DFT results

low-density amorphous InGaZnO4 (5.24 g/cm³), O vacancy (charge +1; the missing O was bonded to 1 Ga and 3 Zn; nearest metals Ga at 1.8 Å, Zn at 2.5 Å, Zn at 2.5 Å, Zn at 2.7 Å and Zn at 3.7 Å) / HSE06 on r2SCAN geometries (remark: not checked against measurements; a learned potential made the glass; this form is never the stable one in HSE06) / standard deviation of the whole ESR pattern from In, Ga and H hyperfine splittings: 106.7 mT / standard deviation of the whole ESR pattern from In, Ga and H hyperfine splittings (without the nucleus that adds most): 9.6 mT / participation ratio of the spin (as a share of a cell of about 170 atoms): 0.022